Computed values

| Formula | Space group | Case | Method | Remark | Ionization energy [eV] | observed |
|---|---|---|---|---|---|---|
| beryllium dichloride (BeCl₂) | P-3m1 | free-standing 2D crystal, 1 layer | r²SCAN+D4 | - | 8.01 | - |
| ordered Hf₀.₅Zr₀.₅O₂ | C2/m | free-standing 2D crystal, 1 layer | PBE+D3(BJ) | - | 7.85 | - |
| S1 Sb2 Te2 | R3m | free-standing 2D crystal, 2 layers | LDA | doubtful | 5.94 | - |
| indium(II) telluride (InTe) | - | free-standing 2D crystal | PBEsol | - | 5.47 | - |
| Hg4ZnS5 | R3m | (11-20) surface, 4.2 Å film | r²SCAN+D3(BJ) | - | 5.94 | - |
| titanium(IV) oxide (TiO₂) | - | thin film exposing the (100) face, about 9 Å thick | PBEsol | - | 7.71 | - |
| (11-20)-oriented As1 I1 Mg2 surface | R3m | 6.6 Å film | LAK | doubtful: the cell's symmetry or starting geometry may have kept it from a lower structure | 5.09 | - |
| (0001)-oriented quartz-type germanium(IV) oxide surface | - | 9.5 Å film | PBEsol | - | 8.25 | - |
| MgO | Fm-3m | (110) surface, 9.0 Å film | r²SCAN+rVV10 | - | 4.92 | MgO (Fm-3m): ionisation energy 9.1 eV (UPS) |
| GST225 (Ge₂Sb₂Te₅) | Cm | (010)-oriented surface, 6.0 Å film | PBEsol | - | 4.37 | - |
| CdCl2 | R-3m | sheet, 4 layers | WC | - | 7.92 | - |
| (010)-oriented ordered Hf₀.₅Ti₀.₅O₂ surface | Pc | 4.9 Å film | LDA | - | 7.98 | - |